Q: What does r²SCAN+rVV10 give for orthorhombic KLiUSe3 (Cmcm, no. 63)?
A: The EFG Vzz (K) is -0.17 ×10²¹ V/m², the electric field gradient asymmetry η at the potassium nucleus is 0.70, the K quadrupolar coupling constant CQ (absolute value) is 0.250 MHz, the highest K NQR frequency is 0.135 MHz, the EFG Vzz (Li) is -0.04 ×10²¹ V/m² and the electric field gradient asymmetry η at the lithium nucleus is 0.72.

Task: estimate the DFT (r2SCAN) result for trigonal RaRu2O6 (P-31m, no. 162).
Answer: in-plane (ab) electron effective mass 18 m₀ and me* along c 3.9 m₀

Q: What does DFT (r2SCAN) give for monoclinic Ca3Cu2Zn4 (C2/m, no. 12)?
A: The average volume per atom is 20.6 Å3/atom.

Q: What does hybrid DFT (HSE06) give for tetragonal Ra2AgScO4 (P4/mmm, no. 123)?
A: The theoretical lowest direct bandgap is 3.44 eV, the theoretical band-gap energy (incl. SOC) is 3.15 eV and the theoretical direct gap Eg,dir with spin-orbit coupling included is 3.44 eV.